Calculated properties

According to r2SCAN+U, NaNiF4 (space group Cmc21) has a density ρ of 3.67 g/cm3 and an energy relative to the most stable decomposition products of 51 meV/atom.